First-principles data

orthorhombic CsLi2P [Pmmn]; PET-OMat-S (machine-learned potential); bulk modulus 19 GPa